B-doped silica glass with B/Si = 4/15 (simulated as Si₃₀B₈O₇₂), one N2 molecule, at one cell's bottleneck, in a ring of 7 Si, 3 B and 10 O atoms, centred 2.42 Å from the nearest atom of the undisturbed glass, closest contact N to B 2.66 Å by transition-state theory on r²SCAN+rVV10 (remark: not checked against measurements; the glass is a bond-switching model; may hold only below about 10^5 Pa; uncertain by an order of magnitude or more; a real film may be far more permeable) → log₁₀[P/(mol m⁻¹ s⁻¹ Pa⁻¹)] (that cell, dilute gas, 25 °C) -20.6